ordered GaSbP₀.₅As₁.₅ (Cm); PBEsol+D3(BJ) (remark: doubtful: it includes the strain energy of another functional's geometry); formation energy 0.0 eV atom⁻¹
Li₂NbOsO₆ (R3); DFT-PBEsol (remark: doubtful: it includes the strain energy of another functional's geometry); formation energy -2.0 eV atom⁻¹
Hf₃Zr₃AlSn (R-3); LAK (remark: doubtful: it includes the strain energy of another functional's geometry); formation energy -0.2 eV atom⁻¹
BiS₂ (Pa-3); DFT (LDA) (remark: doubtful: it includes the strain energy of another functional's geometry); formation energy -0.1 eV atom⁻¹
WPtS₄ (P2/m); DFT-r2SCAN (remark: doubtful: it includes the strain energy of another functional's geometry); formation energy -0.4 eV atom⁻¹
Sc₂Mn₃O₈ (Cmce); PBE+U; formation energy -2.6 eV atom⁻¹
PdCo₂Si₆ (Immm); DFT-PBE; formation energy -0.3 eV atom⁻¹
Ge₃In₂O₆ (I4/mmm); DFT-r2SCAN; formation energy -0.9 eV atom⁻¹
LaPt₅ (P6/mmm); DFT-PBE (remark: doubtful: it includes the strain energy of another functional's geometry); formation energy -0.7 eV atom⁻¹
Li₂ZnTiO₄ (P-6m2); DFT-PBE; formation energy -2.2 eV atom⁻¹
Sn₃SSeTe (P3m1); SevenNet-l3i5 (machine-learned potential); formation energy -0.4 eV atom⁻¹
Pb₃C₂Ge (P3m1); PET-OMAD-S (machine-learned potential); formation energy 1.2 eV atom⁻¹
NiCu₂ (Immm); rSCAN (remark: doubtful: it includes the strain energy of another functional's geometry); formation energy 0.0 eV atom⁻¹
CuBiCl₄ (C2/m); PBE+D4; formation energy -0.8 eV atom⁻¹
MgHgZnS₃ (P3m1); DFT-PBEsol; formation energy -0.6 eV atom⁻¹
C1b MnPtSb; SevenNet-l3i5 (machine-learned potential); formation energy -0.4 eV atom⁻¹
CoAl (Imma); MACE-MPA-0 (machine-learned potential); formation energy -0.3 eV atom⁻¹ [lab value: CoAl (Pm-3m): formation enthalpy = -0.559 eV/atom]
Mg₂In₂O₅ (P6₃/mmc); MACE-MPA-0 (machine-learned potential); formation energy -2.1 eV atom⁻¹
NiAl₂ (P-3m1); SevenNet-0 (machine-learned potential); formation energy -0.4 eV atom⁻¹
Li4NbO4 (I4/m); DFT-PBE; formation energy -2.2 eV atom⁻¹
HfTiVN₃ (P3m1); DFT-r2SCAN (remark: doubtful: it includes the strain energy of another functional's geometry); formation energy -1.6 eV atom⁻¹
PbLa2TiO6 (R-3); SevenNet-l3i5 (machine-learned potential); formation energy -2.8 eV atom⁻¹
AuMg3 (P63/mmc); SevenNet-l3i5 (machine-learned potential) (remark: doubtful: it includes the strain energy of another functional's geometry); formation energy -0.3 eV atom⁻¹
OsCoNiSi6 (Imm2); MACE-MPA-0 (machine-learned potential); formation energy -0.4 eV atom⁻¹